Calculated properties

Compound  Symmetry  Case  Theory  Result
BaRh2(P2O7)2  P-1  -  r²SCAN  elastic stiffness C45 2.8 GPa; elastic stiffness C46 -1.8 GPa; elastic stiffness C56 -2.2 GPa
triclinic Pa₂PbPd₂S₆  P-1  -  r²SCAN  Pa 5f electron count per atom (filled states) 1.7; centre of gravity of the occupied Pa 5f states with respect to the top of the valence band -1.61 eV; S 3p electron count per atom (filled states) 4.4; centre of gravity of the occupied S 3p states with respect to the top of the valence band -3.27 eV
LaNi2O4  C2/c  -  r2SCAN+U shifted to the HSE06 gap  n (λ = 589 nm, E at 3° to c) 2.14; index of refraction at 589 nm approximately perpendicular to the bc-plane 2.68; refractive index along the b axis at 589 nm 2.76
monoclinic F₆PuV  C2/m  -  r2SCAN+U  average net Bader charge per Pu atom 2.39 e; average net Bader charge per V atom 2.15 e; average net Bader charge per F atom -0.76 e
orthorhombic AgGe₂SbTe₄  Fmm2  recoil-free γ-ray resonance absorption by antimony-121  r2SCAN+rVV10  Sb isomer shift relative to InSb -4.83 mm/s; quadrupole coupling eQV_zz at the Sb site 2.25 mm/s; main component V_zz of the EFG tensor at Sb -5.14 ×10²¹ V/m²; Sb quadrupolar asymmetry parameter η_Q 0.75
hexagonal AsAuLa  P6₃/mmc  -  r²SCAN  average net Bader charge per La atom 1.66 e; average net Bader charge per Au atom -0.81 e; average net Bader charge per As atom -0.85 e
cubic Fe₃Mn  Fm-3m  -  r²SCAN  Im ε_inter at ħω = 3 eV 13; Im ε_inter at ħω = 5 eV 6.6
orthorhombic Al₇Cu₅Hf  Imm2  -  r²SCAN  average imaginary part of the interband relative permittivity (800–2500 nm) 45
monoclinic O₅TeW  Cc  -  r2SCAN shifted to the HSE06 gap  refractive index in the long-wavelength limit 2.23; high-frequency dielectric constant ε_∞ 4.96; refractive index n (λ = 589 nm) 2.32; birefringence in the long-wavelength limit 0.246; birefringence (λ = 589 nm) 0.277; ν_d 18
monoclinic Ag₂Bi₂Ca  P2₁/m  -  r2SCAN+rVV10  E_form -0.3 eV per atom
orthorhombic IrTe₂Y₃  Immm  -  r2SCAN+rVV10  incompressibility 70 GPa
monoclinic K₃S₆SmTm₂  C2/m  -  r2SCAN+rVV10  conduction-band effective mass 0.55 mₑ
CaAlGe  P-6m2  -  r²SCAN  ratio of absorption cross-section to particle volume for a small sphere suspended in water at wavelengths of 400 to 700 nm 14 μm²/μm³; ratio of absorption cross-section to particle volume for a small sphere suspended in water at wavelengths of 700 to 1350 nm 10 μm²/μm³
monoclinic CLa₃Te  P2₁/m  -  r2SCAN+rVV10  main component V_zz of the EFG tensor at C -0.48 ×10²¹ V/m²; C quadrupolar asymmetry parameter η_Q 0.96; main component V_zz of the EFG tensor at Te -6.21 ×10²¹ V/m²; Te quadrupolar asymmetry parameter η_Q 0.66
Ac2Ta2O7Cl2  C2/m  -  r²SCAN  E_form -3.3 eV per atom
orthorhombic Cu₂FeSe₄  Imma  -  r²SCAN  (ρλ)_max (worst transport axis) 36.5 ×10⁻¹⁶ Ω m²
CdZnO2  I-42d  -  r²SCAN  nearest-neighbour Zn–O distance 1.97 Å; nearest-neighbour Cd–O distance 2.20 Å
orthorhombic Ge₄Ir₂Y  Pnma  -  r²SCAN  Y 4d electron count per atom (filled states) 2.3; yttrium 4d band centre (filled states only, Fermi level at zero) -3.61 eV; Ir 5d electron count per atom (filled states) 8.0; iridium 5d band centre (filled states only, Fermi level at zero) -3.47 eV; Ge 4s electron count per atom (filled states) 1.4; germanium 4s band centre (filled states only, Fermi level at zero) -9.18 eV
tetragonal AuInO₄Ra₂  P4/mmm  -  r²SCAN  E_form -2.0 eV per atom
La2Zn3Al5  Ibam  -  r²SCAN  density of states at the Fermi level 0.25 per eV per atom
cubic Ba₂HoO₆Re  Fm-3m  -  r²SCAN  nearest-neighbour Re–O distance 1.96 Å; nearest-neighbour Ho–O distance 2.21 Å; nearest-neighbour Ba–O distance 2.96 Å
trigonal AsNOU₂  P3m1  -  r²SCAN  R(450 nm) 36 %; R(550 nm) 36 %; R(633 nm) 34 %; R(650 nm) 33 %
ScNi12Sn3  P4/mmm  -  r²SCAN  net spin moment with SOC 0.81 μB per formula unit
monoclinic Co₆IrNi₃  P2₁/m  -  r²SCAN  V/N 11 A^3/atom
hexagonal EuRh₆Si₄  P-6m2  -  r²SCAN  5d-projected local density of states at the Fermi level per eV per europium atom 0.24; 4f-projected local density of states at the Fermi level per eV per europium atom 3.64; 4d-projected local density of states at the Fermi level per eV per rhodium atom 0.39; 3p-projected local density of states at the Fermi level per eV per silicon atom 0.12
triclinic Bi₃O₃₂V₁₆  P1  -  r2SCAN+U  convex hull distance ΔE_hull 13 meV/atom; mass per unit volume 5.57 g/cm^3; formation energy per atom including spin-orbit coupling -2.326 eV per atom
monoclinic Ga₂GeMgO₆  C2/c  -  r2SCAN + spin-orbit coupling  r2SCAN gap with SOC 2.97 eV
hexagonal Ag₂NbS₄V  P-6m2  -  r²SCAN  nearest-neighbour V–S distance 2.38 Å; nearest-neighbour Ag–S distance 2.39 Å; nearest-neighbour Nb–S distance 2.47 Å
tetragonal AlAu₂CaSi  I-4m2  -  r²SCAN  main component V_zz of the EFG tensor at Ca 2.12 ×10²¹ V/m²; Ca quadrupolar asymmetry parameter η_Q 0.00; unsigned quadrupole coupling constant (QCC) of Ca 2.09 MHz; highest nuclear quadrupole resonance frequency of calcium 0.449 MHz; main component V_zz of the EFG tensor at Al -1.46 ×10²¹ V/m²; Al quadrupolar asymmetry parameter η_Q 0.00
H2SO4  P21/c  -  r2SCAN+rVV10  main component V_zz of the EFG tensor at S -5.23 ×10²¹ V/m²; S quadrupolar asymmetry parameter η_Q 0.86; unsigned quadrupole coupling constant (QCC) of S 8.77 MHz; highest nuclear quadrupole resonance frequency of sulfur 4.89 MHz
triclinic NaO₉P₃Sr  P-1  -  r²SCAN  elastic stiffness C45 1.9 GPa; elastic stiffness C46 4.4 GPa; elastic stiffness C56 -0.5 GPa
Rb2TaNiSe4  Fddd  -  r2SCAN+rVV10  main component V_zz of the EFG tensor at Rb 1.94 ×10²¹ V/m²; Rb quadrupolar asymmetry parameter η_Q 0.78; unsigned quadrupole coupling constant (QCC) of Rb 6.28 MHz; highest nuclear quadrupole resonance frequency of rubidium 3.44 MHz; main component V_zz of the EFG tensor at Ni -16.9 ×10²¹ V/m²; Ni quadrupolar asymmetry parameter η_Q 0.16